Simulation summary

DFT-r2SCAN gives Ti4PAsBiSb (space group P2/m) (-1.5% biaxial strain in the (001) plane) a lowest optical phonon at the zone centre (negative if imaginary) of 70.36 cm⁻¹. DFT-PBEsol predicts that In$_6$PBi$_4$Sb (space group P3m1) has a lowest optical phonon at the zone centre (negative if imaginary) of 16.97 cm⁻¹.